Computed values

* O interstitial near the amorphous Al$_2$O$_3$/amorphous InGaZn$_4$O$_7$ interface, 4.4 Å into the amorphous Al2O3 from interface 1, bonded to 3 Al at charge +2, bonded to 4 Al at charge -2, Fermi level at the VBM of amorphous InGaZn4O7, against O2 molecules: HISS (remark: one site in one model; includes a wider rearrangement of the stack; the defect moves or rebonds away from this site; not converged with the cell's size; its depth differs with its charge; not checked against measurements) formation energy (charge +2) -1.30 eV
* dissociation of adsorbed NH$_3$ into adsorbed NH$_2$ and H on Ru(10-15) with 1.8 preadsorbed ethylbenzene molecules per nm², 1.69 nm² cell, PhEt: ethylbenzene: rev-vdW-DF2 (remark: not checked against measurements) reaction energy (each species adsorbed separately) -0.76 eV
* H-terminated Si(100)-(2×1) (initially one H per dimer atom) with 5.1 H atoms per nm² replaced by Br, recoil ejection of SiBr from the surface, one run with SiBr recoiling as a unit at an initial 17.54 eV along the outward normal, bound to the surface by 3 Si–Si bonds, its Si starting 2.08 Å below the uppermost atom, 1.18 nm² supercell at 0 K: r²SCAN molecular dynamics rise of the SiBr (at 9.35 fs) 0.52 Å, rise of the SiBr (at 19.14 fs) 1.03 Å, rise of the SiBr (at 29.24 fs) 1.53 Å, rise of the SiBr (at 39.75 fs) 2.00 Å, rise of the SiBr (at 52.6 fs) 2.56 Å, rise of the SiBr (at 64.23 fs) 3.04 Å
* shorted Hf$_{0.5}$Zr$_{0.5}$O$_2$-based FeCAP (Pca21 phase, (111) orientation) with Rh(111) electrodes, 6 cation planes thick, ordered alloy, fcc Rh strained to fit the film, abrupt single-domain model, polarization counted from cubic fluorite, with 1 O removed for each outermost cation at its top interface, polarized away from the top interface: PBEsol on r²SCAN+rVV10 geometries (remark: not checked against measurements; includes any change in the interface's reconstruction) energy change from the stoichiometric interface (relative to O2 at 0 K, uncorrected) 3.37 eV per O removed
* hydroxylated hexagonal La$_2$O$_3$(0001) surface with 10.0 OH/nm², reaction OH* + phenol → OPh* + H2O (surface group's replacement), surface supercell of 1.20 nm²: r²SCAN+rVV10 (remark: not checked against measurements; a barrierless path may exist; a higher saddle may lie on the way; the product isn't quite the equation's; the saddle covers only a later part of the step; the saddle covers only part of the step) reverse barrier (from the adsorbed products) 0.11 eV
* B migration at Mo(111) (toward the bulk), 1.9 × 10¹⁴ B atoms/cm², migration from the most favorable site no deeper than 2.15 Å to the most favorable one 2.15–4.3 Å deep: rev-vdW-DF2 (remark: not checked against measurements; a host atom moved far off its site) overall barrier (without zero-point energy) 2.14 eV, zero-point correction to the barrier 0.01 eV, rate prefactor (300 °C) 3e+12 s⁻¹
* paired Gd_Hf and V_O at the 180° DW on (100) in o-Hf$_{0.5}$Zr$_{0.5}$O$_2$ (Pca2_1), flipped tetragonal pattern, in-register polar layers, cation layers alternate along c, pair at (0, 0, 0) and (0.25, -0.25, 0.25) of nonpolar parent cell, total charge +1, O site CN 3, DW area 51 Å²/pair: PBEsol on r²SCAN+rVV10 geometries (remark: not checked against measurements; uncorrected for its images' field, which can attract the wall) size of its energy difference between the two domains 0.008 eV
* amorphous indium gallium zinc oxide with an atomic ratio of In:Ga:Zn = 1:4:1, O atom (bonded to 3 Ga at 1.84 to 1.90 Å), pristine structure from quench run 3: r2SCAN meta-GGA (remark: such values missed their lab check; a learned potential made the glass; the sign means little, as η is near 1) quadrupole coupling C_Q of ¹⁷O 4.93 MHz, field-gradient asymmetry η 0.91